Simulation summary

Crystal, Case, Theory, Remark, Result
cubic ZrIr3(111) on top of orthorhombic BiNbO4(010), -, r²SCAN+rVV10 with HSE06 band edges, this method failed a lab check: a barrier's change between two metals on one substrate, n-type barrier height 1.67 eV; p-type barrier height 2.47 eV
P4/mmm MnPt(110) on Cmcm La3TaO7(100), -, r²SCAN+rVV10 with HSE06 band edges, this method failed a lab check: a barrier's change between two metals on one substrate, n-type barrier height 2.23 eV; p-type barrier height 2.69 eV
Ta0.6Si0.4O2.3 in contact with MoTe2 monolayer, -, r²SCAN with hybrid band edges, a learned potential made the glass; this method failed its lab check, electron injection barrier 0.659 eV; hole injection barrier 4.347 eV
P_Si substitutional impurity at the TiN(001)∥Si(001) interface, 1.35×10¹⁴ cm⁻², HSE06, an idealized interface; the same calculation in r2SCAN failed its lab check, "barrier height for electrons (Φ_B,n) 0.35 eV; p-type SBH 0.80 eV"
cubic FeNi3(110) on top of monoclinic HfO2(10-1), -, r²SCAN+rVV10 with HSE06 band edges, this method failed a lab check: a barrier's change between two metals on one substrate, n-type barrier height 2.23 eV; p-type barrier height 3.44 eV
tetragonal Gd2BiO2(001) on top of rhombohedral CuGaO2(01-12), -, r²SCAN+rVV10 with HSE06 band edges, this method failed a lab check: a barrier's change between two metals on one substrate; 4f levels left out, n-type barrier height 0.01 eV; p-type barrier height 2.43 eV
CuGa2/Ge(111) interface, -, r²SCAN with HSE06 band edges, this method failed its lab check, n-type barrier height 0.71 eV; p-type barrier height -0.06 eV
tetragonal NbP(101) on top of cubic HfO2(111), -, r²SCAN+rVV10 with HSE06 band edges, this method failed a lab check: a barrier's change between two metals on one substrate, n-type barrier height 1.57 eV; p-type barrier height 3.86 eV
trigonal PtSe2(0001) on top of rhombohedral LaAlO3(0001), -, r²SCAN+rVV10 with HSE06 band edges, this method failed a lab check: a barrier's change between two metals on one substrate, n-type barrier height 2.96 eV; p-type barrier height 2.28 eV
Zr2Ga on InAs(001), -, r²SCAN with HSE06 band edges, this method failed its lab check, n-type barrier height -0.59 eV; p-type barrier height 0.84 eV
tetragonal W5Si3(100) on top of HfO2(100) [Pca2_1], -, r²SCAN+rVV10 with HSE06 band edges, this method failed a lab check: a barrier's change between two metals on one substrate, n-type barrier height 1.65 eV; p-type barrier height 4.39 eV
cubic ScPd3(110) on top of monoclinic MgV2O6(001), -, r²SCAN+rVV10 with HSE06 band edges, this method failed a lab check: a barrier's change between two metals on one substrate, n-type barrier height 0.55 eV; p-type barrier height 3.43 eV